With DFT-r2SCAN, we obtain for the (110) surface plane of Nb5Mo4Co (No. 123) (4.5 Å film) a calculated electronic band gap of 0.00 eV.